## trigonal Cd2Zn2S3Se [P3m1, trigonal]
PET-OMat-S (machine-learned potential) results
K_0: 55 GPa

## rhombohedral potassium lutetium sulfide [R-3m, rhombohedral], pressurized to 1 GPa
r2SCAN results
m_e*: 0.51 m_0

## hexagonal Ag9InBi2 [P-6m2, hexagonal]
optB88-vdW results
formation enthalpy: 0.16 eV per atom

## trigonal Zr3STe5 [P3m1, trigonal], -3% (0001) biaxial strain
PBE+D3(BJ) results
DOS near E_F (about ±0.2 eV): 0.378 states/eV per atom
strain-induced change in total energy: 14.48 meV atom⁻¹
average in-plane stress (tensile positive): -3.040 GPa

## orthorhombic Sb2TiAlO6 [Pmm2, orthorhombic]
PBEsol results
DOS near E_F (about ±0.2 eV): 0.199 states/eV per atom
spin polarisation of the electronic states near the Fermi level: 52.65 %
largest on-site spin moment: 0.514 μ_B

## rhombohedral InScO3 [R32, rhombohedral], applied [1-100]–[0001] shear of +2.25%
LDA results
m_e*: 0.35 m_0

## AuAgPb2 [Fm-3m]
MACE-MPA-0 (machine-learned potential) results
formation enthalpy: 0.04 eV per atom

## trigonal Ba2OSe [P3m1, trigonal]
PBE results
cell volume per atom: 37.0 Å³ per atom

## orthorhombic MnCoSi, applied [010]–[100] shear of +3%
PBE results
average nearest-neighbor distance: 2.329 Å
minimum distance from Mn to its nearest neighbors: 2.480 Å
distance from Mn to its farthest first-shell neighbor: 2.769 Å

## AgGaSSe [Cc]
PBEsol results
cell volume per atom: 22.5 Å³ per atom

## GaIn2Sb3 [P3m1]
PBE results
volumetric mass density: 5.403 g/cm^3
average nearest-neighbor distance: 2.775 Å
lattice parameter along the a axis: 4.584 Å
cell length c: 11.23 Å
⟨d⟩ from the In site to its 4 NNs: 2.838 Å

## orthorhombic La-123, +1% (001) biaxial strain
PBEsol results
remark: doubtful
DOS near E_F (about ±0.4 eV): 0.380 states/eV per atom
strain-induced change in total energy: 2.029 meV atom⁻¹

## 3R-YCuO2, -0.5% [0001] uniaxial strain
PBE0 results
calculated band gap: 4.68 eV
experimental value: unstrained YCuO2 (phase not stated): optical gap = 3.5 eV

## rhombohedral SnSi4C5 [R3m, rhombohedral], -0.8% [0001] uniaxial strain
PBE results
calculated smallest valence-to-conduction band gap at the same k-point: 2.520 eV

## rutile HfO2 [P42/mnm]
PBE0 results
calculated smallest valence-to-conduction band gap at the same k-point: 6.335 eV
experimental value: HfO2 (phase not stated): smallest direct gap = 5.9 eV

## orthorhombic CuGeO2 [Cmc21, orthorhombic]
SevenNet-l3i5 (machine-learned potential) results
formation enthalpy: -0.74 eV per atom